First-principles data

Task: estimate the r2SCAN with HSE06 band edges result for the point defect K_Ba in tetragonal BaPt₂S₃ (space group P4₁2₁2, #92).
Answer: transition level above valence band (0/-1) 0.06 eV and transition level below conduction band (0/-1) 2.01 eV

Task: estimate the r2SCAN with HSE06 band edges result for Tm on Na's site in NaLi3SiO4 (space group I41/a) (remark: further charges may be stable; 4f levels left out).
Answer: transition level above valence band (+2/+1) 5.16 eV, transition level below conduction band (+2/+1) 1.32 eV, transition level above valence band (+1/0) 5.72 eV and transition level below conduction band (+1/0) 0.75 eV

Q: What does r2SCAN+rVV10 with HSE06 band edges give for the point defect As_Ga in chalcopyrite In₀.₅Ga₀.₅As (remark: further charges may be stable)?
A: The transition level above valence band (+2/+1) is 0.35 eV, the transition level below conduction band (+2/+1) is 0.51 eV, the transition level above valence band (+1/0) is 0.73 eV and the transition level below conduction band (+1/0) is 0.13 eV.

Q: What does HSE06 give for Sb on Te's site in Bi2TeO6 (space group P21/c)?
A: The transition level above valence band (+1/-1) is 0.94 eV and the transition level below conduction band (+1/-1) is 3.98 eV.

Q: What does HSE06 give for interstitial H in InGaN2 (space group Pmc21)?
A: The transition level above valence band (+1/0) is 1.57 eV and the transition level below conduction band (+1/0) is 0.01 eV.

Task: estimate the PBE0 result for the point defect La_Hf in monoclinic ordered Hf₀.₅Zr₀.₅O₂ (space group Pc, #7) (alloy with ordered site occupancy).
Answer: transition level above valence band (0/-1) 1.11 eV

Task: estimate the HSE06 result for the point defect Sᵢ in trigonal Mg₂Al₂S₅ (space group P-3m1, #164) (remark: further charges may be stable).
Answer: transition level above valence band (0/-2) 1.68 eV and transition level below conduction band (0/-2) 1.26 eV

Task: estimate the r2SCAN with HSE06 band edges result for the point defect Dyᵢ in rhombohedral RbDyO₂ (space group R-3m, #166) (remark: further charges may be stable; 4f levels left out).
Answer: transition level above valence band (+3/+1) 3.75 eV and transition level below conduction band (+3/+1) 1.33 eV

Task: estimate the r²SCAN result for Si vacancy in α-quartz SiO2 (space group P3221) (remark: v_Si(-3) may not be converged; v_Si(-4) may not be converged).
Answer: transition level above valence band (-3/-4) 4.71 eV

Q: What does HSE06 give for the point defect V_K in tetragonal KNaNdTaO₅ (space group P4/nmm, #129) (remark: further charges may be stable; 4f levels left out)?
A: The transition level above valence band (0/-1) is 0.68 eV and the transition level below conduction band (0/-1) is 4.29 eV.

Q: What does r2SCAN with HSE06 band edges give for Sr vacancy in Sr2V2O7 (space group C2/m)?
A: The transition level above valence band (-1/-2) is 1.61 eV and the transition level below conduction band (-1/-2) is 3.28 eV.

Task: estimate the r2SCAN with HSE06 band edges result for interstitial H in Rb2Ag4S3 (space group C2/m).
Answer: transition level above valence band (+1/-1) 0.78 eV and transition level below conduction band (+1/-1) 0.15 eV